Simulation summary

C5H5FBrN (space group P21/m, No. 11)
functional: HSE06+D3
theoretical energy band gap: 3.60 eV

Ag5Pt2 (space group I4/mmm, No. 139), on the lattice of Ag5Cu2
functional: r²SCAN+SOC
theoretical energy band gap: 0.00 eV

HRhS2 (space group Pmn21, No. 31), -0.8% biaxial strain in the (010) plane
functional: LDA
theoretical energy band gap: 0.36 eV

Sc2FeGa4Sn2 (space group I4/mmm, No. 139), -0.75% biaxial strain in the (001) plane
functional: HSE06
theoretical energy band gap: 0.00 eV

Mg2LaTaO6 (space group R-3), +3% uniaxial strain along [11-20], other dimensions held
functional: HSE06
theoretical energy band gap: 5.69 eV

Ti2InN MAX phase, +1.6% biaxial strain in the (10-10) plane
functional: PBEsol
theoretical energy band gap: 0.00 eV
measured: unstrained Ti2InN (Cr2AlC type, P63/mmc): band gap 0 eV (a metal, no gap)

rhombohedral S (space group R-3, No. 148), at 1 GPa
functional: HSE06+D3
theoretical energy band gap: 3.23 eV
measured: S (Fddd) at ambient pressure: band gap 2.5 eV

Rb2TeBr2Cl2I2 (space group C2/m, No. 12), -4.5% uniaxial strain along [010], other dimensions held
functional: PBEsol
theoretical energy band gap: 1.48 eV

Nb2W2CN2 (space group P1, No. 1)
functional: HSEsol
theoretical energy band gap: 0.00 eV

KAgC2 (space group P42/mmc)
functional: DD-PBE0
theoretical energy band gap: 4.03 eV

ScCo2Ga (space group Cmcm), on the lattice of ScPt2Ga
functional: HSE06
theoretical energy band gap: 0.00 eV

Sn2HfF8 (space group C2/m, No. 12)
functional: DSH
theoretical energy band gap: 6.73 eV

C4Cl4S3 (space group P-1, No. 2), at 1.5 GPa
functional: CAM-B3LYP
theoretical energy band gap: 5.89 eV

Ag2CuS2 (space group P21/c)
functional: HSE06
theoretical energy band gap: 0.00 eV

Pd2AlSn (space group P21/c), -1.6% uniaxial strain along [001]
functional: HSE06
theoretical energy band gap: 0.00 eV

Rb2MnFeC6N6 (space group Fm-3m, No. 225), -0.5% uniaxial strain along [111]
functional: r²SCAN-L
theoretical energy band gap: 0.00 eV

C6H10Cl4N4Pd (space group P-1, No. 2)
functional: r²SCAN+rVV10
theoretical energy band gap: 2.09 eV

LiLa2RuO6 (space group C2/m, No. 12)
functional: optB88-vdW
theoretical energy band gap: 0.20 eV

ordered ZnSiAs1.5P0.5 (space group C2, No. 5)
functional: HSE06
theoretical energy band gap: 1.81 eV

Cu9In2Ge (space group P4/mmm)
functional: PBEsol
theoretical energy band gap: 0.00 eV

Pt4Ag3Sn (space group I4/mmm), +1.2% biaxial strain in the (110) plane
functional: HSE06
theoretical energy band gap: 0.00 eV

LaCuPO (space group R-3m)
functional: WC
theoretical energy band gap: 0.00 eV

Hf2NbWC4 (space group C2/m)
functional: r2SCAN
theoretical energy band gap: 0.00 eV

Ba3Fe3Si2TaO14 (space group P321), spins parallel
functional: PBEsol+U
theoretical energy band gap: 1.89 eV